{"compound": "HCl on the Al/Rh-terminated (110) surface of RhAl at an initial P coverage of 7.9 atoms nm⁻²", "system": "surface cell area 1.01 nm²", "method": "r2SCAN+rVV10//rev-vdW-DF2", "remark": "the same calculation in rev-vdW-DF2 missed its lab check on clean surfaces; the layer has a lower arrangement that the search missed; the search may have missed a lower arrangement of the layer", "adsorption energy, with more negative values meaning stronger binding [eV]": -0.40}
{"compound": "ferroelectric o-phase (Pca21) Hf0.5Zr0.5O2 (111) layer between two grounded Ru (0001) contacts", "system": "6 cation planes thick, ordered alloy, hcp Ru strained to fit the film, abrupt single-domain model, polarization counted from cubic fluorite, with Hf in place of all the outermost cations at its top interface, polarized toward the top interface, at the interface that the polarization points away from", "method": "r2SCAN+rVV10", "remark": "not checked against measurements", "distance between the film's outermost cation plane and the first electrode plane [Å]": 2.89, "Δz_buckling (first electrode layer) [Å]": 0.15, "areal Bader charge density of the nearer half of the electrode [e/nm²]": 1.33, "Bader atomic charge averaged over the film's outermost O atoms [e]": -1.24, "maximum O–cation rumpling at the film's termination (positive for O outward) [Å]": 0.97}
{"compound": "amorphous 2:1:2 indium-gallium-zinc oxide", "system": "O atom (bonded to 2 In and 1 Ga; 3.11 Å from the defect) at an O vacancy holding one H (charge +1; as H on metal; the missing O was bonded to 1 In, 1 Ga and 1 Zn; nearest metals Ga at 1.7 Å, In at 2.3 Å, Zn at 2.4 Å, In at 3.3 Å and Zn at 3.3 Å)", "method": "r²SCAN", "remark": "not checked against measurements; a learned potential made the glass; without the cell's charged background, about 0.2 eV higher per unit of positive charge; with the core hole its sign may differ", "O 1s XPS binding energy shift (initial-state approximation) referenced to the mean of all O sites in the defect-free film [eV]": 0.03, "O 1s binding energy shift in the initial-state approximation, relative to the same atom without the defect [eV]": 0.05}
{"compound": "reaction CuCl* + Al* → AlCl* + Cu* on Al/Cu-terminated η2-CuAl(001) (axes b < c < a)", "method": "harmonic transition-state theory on r2SCAN+rVV10//rev-vdW-DF2", "remark": "the same calculation in rev-vdW-DF2 missed its lab check on barriers; the saddle is only one stage's, and another may be higher; DFT didn't follow the whole path", "log10 of the forward rate constant in site⁻¹ s⁻¹ at 200 °C and unit coverages": 5.2, "log10 of the forward rate constant in site⁻¹ s⁻¹ at 300 °C and unit coverages": 6.6, "log10 of the forward rate constant in site⁻¹ s⁻¹ at 400 °C and unit coverages": 7.5, "log10 of the backward rate constant in site⁻¹ s⁻¹ at 300 °C and unit coverages": 10.7}
{"compound": "gas-phase protolysis Rh(EtCp)(cod) + N2H4 → Rh(NH2NH)(cod) + EtCpH", "system": "EtCpH: 1-ethylcyclopentadiene, cod: 1,5-cyclooctadiene", "method": "ωB97M-V//ωB97X-D3(BJ)", "remark": "this method missed its lab check on activation energies; the saddle lies below the separated products", "298 K activation enthalpy for the singlet channel measured from the separated-reactant asymptote [kJ mol⁻¹]": 133.3}
{"compound": "one HF molecule on free-standing graphene with a four-atom hole (one C and its three neighbours)", "method": "transition-state theory on rev-vdW-DF2 on r2SCAN+rVV10 geometries", "remark": "not checked against measurements; assumes that the spin changes freely; rough, by a factor of ten or more; no tunnelling", "log10 of the permeation rate per pore in s⁻¹ from the gas at 1 bar and 25 °C": -32.0, "log10 of the permeation rate per pore in s⁻¹ from the gas at 1 bar and 400 °C": -11.4}
{"compound": "exchange reaction Si(CH2CH3)(CH3)3(g) + Zn(C2H5)2(g) → Si(CH2CH3)2(CH3)2(g) + Zn(C2H5)(CH3)(g)", "method": "PW6B95-D3(BJ)//ωB97X-D3(BJ)", "remark": "not checked against measurements", "molar reaction enthalpy ΔrH at T = 298 K [kJ mol⁻¹]": -9.9}
{"compound": "Mo(110), with half a layer of O in threefold hollows (2×1), then modified (added F: 3.6 per nm²)", "system": "recoil ejection of F from the surface, 5.296 eV F recoil perpendicular to and away from the surface, outermost site, 3 F–Mo surface bonds, cell area 1.12 nm², 0 K, one run", "method": "r2SCAN molecular dynamics", "increase in potential energy at t = 7.57 fs [eV]": 0.92, "increase in potential energy at t = 16.35 fs [eV]": 2.31, "increase in potential energy at t = 25.29 fs [eV]": 3.24, "increase in potential energy at t = 38.72 fs [eV]": 3.93, "increase in potential energy at t = 54.82 fs [eV]": 4.23}
{"compound": "cubic Mo3Si", "space_group": "Pm-3n", "system": "C trapped at a vacancy of Si, nearest neighbors of C: 6 Mo", "method": "r²SCAN", "d_min(C-Mo) [Å]": 2.13, "C–vacancy distance (vacancy on the nearest ideal Si site) [Å]": 0.70}
{"compound": "fluorinated wurtzite ZnO(10-10), with 11.9 F per nm²", "system": "I atom (in H2ISi; bonded to Si) of reacted SiH2I2 (split into FH2ISi (with F from the slab, with no bond to the surface) and I (on Zn)), coverage 0.75 per nm²", "method": "HSE06 ΔSCF on r2SCAN+rVV10 geometries", "remark": "its lab check passed, but had no case like this; the surface is metastable, as it has a lower form; other products may be lower", "I 3d5/2 core-level binding energy (CLBE, from the surface's pre-adsorption vacuum level, aligned to one measured peak) [eV]": 626.39}
{"compound": "bare (0001)-oriented cobalt surface", "system": "C atom (bonded to 2 O and C, and to Co of the surface) of intact adsorbed CF3COOH, surface coverage 1.19 nm⁻²", "method": "r2SCAN+rVV10", "length of the shortest carbon–oxygen bond [Å]": 1.38, "longest C–O bond length [Å]": 1.43, "r(C-C) [Å]": 1.52, "carbon–cobalt bond distance to the surface [Å]": 1.92, "vertical distance above the highest heavy atom of the adsorbate-free surface [Å]": 1.9}
{"compound": "amorphous SiO2 with 2.1 OSiMe3 and 2.1 OH per nm²", "system": "etch step (*O)3Si(OSi(CH3)3) + HF(g) + HF(g) → (*O)3SiF + HF(g) + Si(CH3)3(OH)(g) (HF replacing OSi(CH3)3, with a second HF as the proton's relay), at the Si that starts bonded to O at 1.59, O at 1.61, O at 1.65 and O at 1.65 Å, whose 1.59 Å bond breaks, 1.45 nm² cell", "method": "r2SCAN+rVV10", "remark": "one patch of a glass that a learned potential made; one site of one small amorphous model", "lower limit of the transition-state imaginary vibrational frequency [1/cm]": 326}
{"compound": "distorted cubic TaN(100) without adsorbates", "system": "surface Ta atom (bonded to 5 N, and to O of the adsorbate; 0.6 Å below the adsorbate-free surface's top heavy atom) beside intact adsorbed SiMe3(OMe), surface coverage 0.65 nm⁻²", "method": "PBEsol ΔSCF on r2SCAN+rVV10 geometries", "remark": "its lab check passed, but had no case like this; the thin slab distorts; the surface is metastable, as it has a lower form; the slab is probably too thin, so it may be 0.4 eV off; its calibration, in a metal, may not carry over; at best metastable, as a reacted form is lower", "Ta 4f7/2 binding energy (referenced to the Fermi level, calibrated to one measured line) [eV]": 23.89}
{"compound": "HI on the Al/Sc-terminated (111) surface of Al3Sc at an initial I coverage of 6.0 atoms nm⁻²", "system": "surface cell area 1.16 nm²", "method": "rev-vdW-DF2", "remark": "this method missed its lab check on clean surfaces; it binds differently on the clean surface", "change in adsorbate binding energy from the clean surface (positive = weakened, negative = strengthened) [eV]": 0.28}
{"compound": "β-Si3N4(0001) surface with 6.0 NH2 and 6.0 NH groups per nm²", "system": "C atom (in C6H18N3Zr; bonded to 3 H and C; one of 2 alike) of the adsorbed product of the step N-Zr(NEtMe)3* + NH3 → N-Zr(NH2)(NEtMe)2* + HNEtMe (earlier: Zr(NEtMe)4 binds at N-H and loses NEtMe as HNEtMe), surface coverage 0.67 nm⁻²", "method": "r2SCAN ΔSCF on r2SCAN+rVV10 geometries", "remark": "its lab check passed, but had no case like this; the product may have lower forms", "C 1s core-level binding energy (CLBE, from the surface's pre-adsorption vacuum level, aligned to one measured peak) [eV]": 288.66}
{"compound": "CH3CHI(ads) on Ir(111) with an initial acetylacetonate coverage of 3.1 per nm²", "system": "1.61 nm² cell, acac: acetylacetonate", "method": "r2SCAN+rVV10//rev-vdW-DF2", "remark": "the same calculation in rev-vdW-DF2 missed its lab check on clean surfaces; the layer rearranges into a higher form than its reference, and a lower one may exist; the layer has a lower arrangement that the search missed; the search may have missed a lower arrangement of the layer", "formation energy E_f with respect to gaseous CH4, HI and H2 [eV]": 1.83}